| Crystal | Symmetry | Case | experiment | Theory | Result |
|---|---|---|---|---|---|
| TaAl | P4/mmm | - | - | PET-OMat-S (machine-learned potential) | volume 16.8 Å³ per atom |
| CdSnO2 | P21/m | at 6 GPa | - | HSE06@PBE | calculated band gap 0.70 eV |
| NbSeTe | P63mc | - | - | r²SCAN | density of states within about 0.2 eV of the Fermi level 0.954 states/eV per atom |
| La5Sn3 | P63/mcm | - | - | PET-MAD-S 1.6 (machine-learned potential) | energy of formation -0.82 eV per atom |
| K2Hg3Ge2Te8 | C2 | - | - | PET-OMat-S (machine-learned potential) | bulk modulus 12 GPa |
| In2GaAl3P2N4 | P1 | +3.6% biaxial strain in the (001) plane, other dimensions held | - | PET-OMat-S+D3(BJ) (machine-learned potential) | energy relative to the unstrained cell 32.42 meV/atom; mean in-plane stress, positive in tension 9.076 GPa |
| orthorhombic magnesium silicon nitride | - | uniaxially strained by +3% along [100], zero transverse strain | - | PBEsol | mean electron mass 0.34 electron masses |
| β-In2Se3 | R-3m | - | a = 4.025, c = 28.762 Å (α (rhombohedral, R)); In2Se3 (orthorhombic): density = 5.67 g/cm³ | PBE+D3(BJ) | lattice constant a 3.970 Å; lattice constant c 27.22 Å; density 6.255 g/cm³; mean distance to the nearest neighbour 2.716 Å; shortest distance from Se to its first shell of neighbours 2.659 Å; longest distance from Se to its first shell of neighbours 2.942 Å |
| PbVCSn | P3m1 | keeping the PbSiCSn lattice | - | rev-vdW-DF2 | density of states within about 0.4 eV of the Fermi level 0.589 states/eV per atom |
| HfNiSi | F-43m | +1.5% uniaxial strain along [001] | - | PBEsol | lowest optical phonon at the zone centre (negative if imaginary) 241.8 cm⁻¹ |
| Mn2NiAuSb2 | R3m | P = 8 GPa | - | LDA | density of states within about 0.2 eV of the Fermi level 0.412 states/eV per atom; spin polarisation near the Fermi level -10.85 %; largest spin moment on one atom 3.678 μB |
| goethite (HFeO2) | Pnma | - | - | PBE | longest distance from H to its first shell of neighbours 0.990 Å |